DFT results

Crystal	Case	Method	Remark	Result
amorphous In-Ga-Zn-O (In:Ga:Zn = 1:1:2)	O atom (bonded to 1 Ga and 2 Zn; 3.41 Å from the defect) at an O vacancy holding one H (charge -1; as H on metal; the missing O was bonded to 2 In and 2 Zn; nearest metals Zn at 1.6 Å, In at 1.9 Å, Zn at 2.3 Å, In at 2.8 Å and Zn at 3.5 Å)	LAK on r2SCAN geometries	such values missed their lab check; a learned potential made the glass; metals trap two of the electrons, and in HSE06 such forms are almost never as stable as charge +1; the sign means little, as η is near 1	nuclear quadrupole coupling constant C_Q of ¹⁷O -3.97 MHz
amorphous In-Ga-Zn oxide (In:Ga:Zn = 3:2:1)	O atom (bonded to 3 In and 1 Ga at 1.88 to 2.27 Å), defect-free, quenched sample 1	LAK on r2SCAN geometries	such values missed their lab check; a learned potential made the glass; the sign means little, as η is near 1	nuclear quadrupole coupling constant C_Q of ¹⁷O -1.67 MHz
am-InGaZnO₄	O atom (bonded to 3 In and 1 Ga; 3.80 Å from the defect) at an O vacancy (charge 0; the missing O was bonded to 1 In, 1 Ga and 1 Zn; nearest metals Ga at 1.8 Å, In at 2.1 Å, Zn at 2.4 Å, Ga at 2.8 Å and Ga at 3.2 Å)	LAK on r2SCAN geometries	such values missed their lab check; a learned potential made the glass; it may ionize in a larger cell	nuclear quadrupole coupling constant C_Q of ¹⁷O 1.88 MHz
amorphous In-Zn-O with In:Zn = 1:3	O atom (bonded to 1 In and 3 Zn; 2.78 Å from the defect) at interstitial H (charge +1; as a hydroxyl; nearest metals Zn at 2.4 Å, Zn at 2.5 Å, Zn at 2.5 Å, Zn at 2.5 Å and In at 2.6 Å)	r²SCAN	such values missed their lab check; a learned potential made the glass	nuclear quadrupole coupling constant C_Q of ¹⁷O 4.73 MHz; quadrupolar asymmetry 0.54
amorphous In-Ga-Zn oxide (In:Ga:Zn = 4:1:1)	O atom (bonded to 4 In; 2.67 Å from the defect) at an O vacancy (charge +2; the missing O was bonded to 3 In and 1 Ga; nearest metals Ga at 2.1 Å, In at 2.5 Å, In at 2.5 Å, In at 2.6 Å and Zn at 2.8 Å)	r²SCAN	such values missed their lab check; a learned potential made the glass	nuclear quadrupole coupling constant C_Q of ¹⁷O 2.22 MHz; quadrupolar asymmetry 0.17
amorphous In-Ga-Zn oxide (In:Ga:Zn = 1:2:1)	O atom (bonded to 3 Ga; to 2 Ga and 1 Zn without the defect; 3.73 Å from the defect) at an O vacancy holding one H (charge +1; as H on metal; the missing O was bonded to 3 Ga; nearest metals Ga at 1.9 Å, Ga at 2.3 Å, Ga at 2.3 Å, Zn at 2.5 Å and Ga at 3.4 Å)	LAK on r2SCAN geometries	such values missed their lab check; a learned potential made the glass; the sign means little, as η is near 1	nuclear quadrupole coupling constant C_Q of ¹⁷O -3.42 MHz
am-Ga₂O₃	O atom (bonded to 3 Ga; 2.02 Å from the defect) at an O vacancy holding one H (charge +1; as H on metal; the missing O was bonded to 3 Ga; nearest metals Ga at 1.7 Å, Ga at 1.9 Å, Ga at 2.1 Å, Ga at 3.3 Å and Ga at 3.4 Å)	HSE06 on r2SCAN geometries	such values missed their lab check; a learned potential made the glass	nuclear quadrupole coupling constant C_Q of ¹⁷O 6.01 MHz
amorphous In-Ga-Zn-O (In:Ga:Zn = 1:3:6)	O atom (bonded to 1 In, 1 Ga and 1 Zn; 2.32 Å from the defect) at an O vacancy (charge +2; the missing O was bonded to 2 Ga and 1 Zn; nearest metals Ga at 1.8 Å, Zn at 2.0 Å, Ga at 2.7 Å, Zn at 3.0 Å and Zn at 3.5 Å)	r²SCAN	such values missed their lab check; a learned potential made the glass; includes a lasting rearrangement of the glass	nuclear quadrupole coupling constant C_Q of ¹⁷O 4.88 MHz; quadrupolar asymmetry 0.83
amorphous In-Ga-O with In:Ga = 1:1	O atom (bonded to 3 In and 1 Ga at 1.82 to 2.41 Å), sample 3, generated by quenching, no defect introduced	r²SCAN	such values missed their lab check; a learned potential made the glass; the sign means little, as η is near 1	nuclear quadrupole coupling constant C_Q of ¹⁷O -2.43 MHz; quadrupolar asymmetry 0.94
amorphous In-Ga-Zn-O (In:Ga:Zn = 2:1:1)	O atom (bonded to 3 In and 1 Ga; 2.48 Å from the defect) at an O vacancy holding one H (charge -1; as H on metal; the missing O was bonded to 3 In and 1 Zn; nearest metals Ga at 1.6 Å, In at 1.7 Å, In at 2.4 Å, Zn at 3.0 Å and In at 3.6 Å)	HSE06 on r2SCAN geometries	such values missed their lab check; a learned potential made the glass; metals trap two of the electrons, and in HSE06 such forms are almost never as stable as charge +1	nuclear quadrupole coupling constant C_Q of ¹⁷O 3.63 MHz
am-In₂O₃	O atom (bonded to 3 In; 3.89 Å from the defect) at interstitial H (charge +1; as a hydroxyl; nearest metals In at 2.7 Å, In at 2.7 Å, In at 2.8 Å, In at 3.1 Å and In at 3.3 Å)	HSE06 on r2SCAN geometries	such values missed their lab check; a learned potential made the glass; includes a lasting rearrangement of the glass	nuclear quadrupole coupling constant C_Q of ¹⁷O -5.32 MHz
amorphous Ga-Zn-O with Ga:Zn = 5:1	O atom (bonded to 3 Ga; 3.12 Å from the defect) at an O vacancy holding two H (charge 0; as two H on metals; the missing O was bonded to 3 Ga; nearest metals Ga at 1.6 Å, Ga at 2.0 Å, Ga at 2.1 Å, Ga at 3.5 Å and Ga at 3.5 Å)	LAK on r2SCAN geometries	such values missed their lab check; a learned potential made the glass	nuclear quadrupole coupling constant C_Q of ¹⁷O 4.96 MHz
amorphous In-Ga-Zn-O (In:Ga:Zn = 5:1:3)	O atom (neighbours Ga at 1.82 Å (which has 4 O), In at 2.19 Å (6 O), In at 2.21 Å (6 O); 2.72 Å from the defect) at an O vacancy holding one H (charge +1; as H on metal; the missing O was bonded to 2 In and 1 Zn; nearest metals In at 2.1 Å, In at 2.1 Å, Zn at 2.2 Å, In at 3.2 Å and Zn at 3.2 Å)	HSE06 on r2SCAN geometries	such values missed their lab check; a learned potential made the glass	nuclear quadrupole coupling constant C_Q of ¹⁷O 3.74 MHz; quadrupolar asymmetry 0.53
amorphous In-Ga-Zn oxide (In:Ga:Zn = 5:1:6)	O atom (bonded to 2 In and 2 Zn; 2.74 Å from the defect) at an O vacancy holding one H (charge -1; as H on metal; the missing O was bonded to 3 In; nearest metals In at 1.9 Å, In at 2.2 Å, In at 2.4 Å, In at 2.5 Å and Ga at 3.6 Å)	HSE06 on r2SCAN geometries	such values missed their lab check; a learned potential made the glass; it may ionize in a larger cell; metals trap two of the electrons, and in HSE06 such forms are almost never as stable as charge +1; includes a lasting rearrangement of the glass	nuclear quadrupole coupling constant C_Q of ¹⁷O 1.22 MHz
amorphous In-Ga-Zn-O (In:Ga:Zn = 3:1:2)	O atom (bonded to 4 Zn; 3.22 Å from the defect) at an O vacancy (charge +2; the missing O was bonded to 1 In and 2 Zn; nearest metals Zn at 2.2 Å, In at 2.6 Å, Zn at 2.9 Å, Zn at 3.2 Å and In at 3.2 Å)	HSE06 on r2SCAN geometries	such values missed their lab check; a learned potential made the glass	nuclear quadrupole coupling constant C_Q of ¹⁷O -1.27 MHz
amorphous In-Ga-Zn-O (In:Ga:Zn = 2:1:2)	O atom (bonded to 3 In and 1 Zn; to 2 In and 1 Zn without the defect; 3.90 Å from the defect) at an O vacancy holding two H (charge +2; as one H on metal and a hydroxyl; the missing O was bonded to 2 In and 2 Zn; nearest metals In at 2.2 Å, In at 2.6 Å, Zn at 2.7 Å, Zn at 3.0 Å and In at 3.8 Å)	LAK on r2SCAN geometries	such values missed their lab check; a learned potential made the glass; the structure isn't a minimum in HSE06	nuclear quadrupole coupling constant C_Q of ¹⁷O 5.48 MHz
amorphous In-Ga-Zn-O (In:Ga:Zn = 3:1:1)	O atom (bonded to 3 In and 1 Ga at 1.87 to 2.32 Å), sample 2, generated by quenching, no defect introduced	LAK on r2SCAN geometries	such values missed their lab check; a learned potential made the glass	nuclear quadrupole coupling constant C_Q of ¹⁷O 2.62 MHz
amorphous In-Ga-Zn-O (In:Ga:Zn = 2:1:3)	O atom (bonded to 2 In, 1 Ga and 1 Zn at 2.02 to 2.25 Å), sample 2, generated by quenching, no defect introduced	HSE06 on r2SCAN geometries	such values missed their lab check; a learned potential made the glass	nuclear quadrupole coupling constant C_Q of ¹⁷O -1.91 MHz
amorphous Ga-Zn oxide (Ga:Zn = 1:1)	O atom (bonded to 2 Ga and 2 Zn; 3.24 Å from the defect) at an O vacancy holding one H (charge -1; as H on metal; the missing O was bonded to 2 Ga and 1 Zn; nearest metals Ga at 1.9 Å, Zn at 1.9 Å, Ga at 2.4 Å, Zn at 3.2 Å and Ga at 3.3 Å)	LAK on r2SCAN geometries	such values missed their lab check; a learned potential made the glass; metals trap two of the electrons, and in HSE06 such forms are almost never as stable as charge +1	nuclear quadrupole coupling constant C_Q of ¹⁷O 2.25 MHz
amorphous In-Ga-O with In:Ga = 3:1	O atom (bonded to 4 In at 2.08 to 2.54 Å), sample 4, generated by quenching, no defect introduced	HSE06 on r2SCAN geometries	such values missed their lab check; a learned potential made the glass	nuclear quadrupole coupling constant C_Q of ¹⁷O -2.18 MHz
amorphous In-Ga-Zn-O (In:Ga:Zn = 4:2:3)	O atom (bonded to 2 In and 2 Zn; 3.60 Å from the defect) at an O vacancy (charge 0; the missing O was bonded to 1 In, 1 Ga and 1 Zn; nearest metals Ga at 1.5 Å, In at 1.7 Å, Zn at 2.3 Å, In at 3.2 Å and Zn at 3.4 Å)	LAK on r2SCAN geometries	such values missed their lab check; a learned potential made the glass	nuclear quadrupole coupling constant C_Q of ¹⁷O 2.28 MHz
amorphous In-Ga-O with In:Ga = 1:2	O atom (bonded to 1 In and 2 Ga; 3.57 Å from the defect) at an O vacancy holding one H (charge +1; as H on metal; the missing O was bonded to 2 In and 2 Ga; nearest metals Ga at 1.8 Å, Ga at 2.2 Å, In at 2.3 Å, In at 2.7 Å and Ga at 3.5 Å)	LAK on r2SCAN geometries	such values missed their lab check; a learned potential made the glass; includes a lasting rearrangement of the glass	nuclear quadrupole coupling constant C_Q of ¹⁷O 4.75 MHz
amorphous In-Ga-Zn-O (In:Ga:Zn = 1:3:2)	O atom (bonded to 2 In and 2 Zn at 1.98 to 2.21 Å), sample 2, generated by quenching, no defect introduced	LAK on r2SCAN geometries	such values missed their lab check; a learned potential made the glass	nuclear quadrupole coupling constant C_Q of ¹⁷O 2.52 MHz
amorphous Ga-Zn-O with Ga:Zn = 1:2	O atom (bonded to 2 Ga and 1 Zn at 1.80 to 2.30 Å), sample 1, generated by quenching, no defect introduced	r2SCAN with semicore states	such values missed their lab check; a learned potential made the glass	nuclear quadrupole coupling constant C_Q of ¹⁷O -4.56 MHz
amorphous In-Ga-Zn-O (In:Ga:Zn = 1:1:4)	O atom (bonded to 1 Ga and 2 Zn; 3.62 Å from the defect) at interstitial H (charge +1; as a hydroxyl; nearest metals Ga at 2.5 Å, Zn at 2.5 Å, Zn at 2.5 Å, Zn at 2.6 Å and Zn at 2.9 Å)	r²SCAN	such values missed their lab check; a learned potential made the glass	nuclear quadrupole coupling constant C_Q of ¹⁷O 5.54 MHz; quadrupolar asymmetry 0.49
amorphous In-Ga-Zn oxide (In:Ga:Zn = 2:2:1)	O atom (bonded to 2 In and 2 Ga; to 2 In and 1 Ga without the defect; 3.28 Å from the defect) at interstitial H (charge +1; as a hydroxyl; nearest metals Ga at 2.3 Å, Ga at 2.4 Å, Ga at 2.6 Å, Zn at 2.7 Å and In at 2.7 Å)	LAK on r2SCAN geometries	such values missed their lab check; a learned potential made the glass	nuclear quadrupole coupling constant C_Q of ¹⁷O -3.07 MHz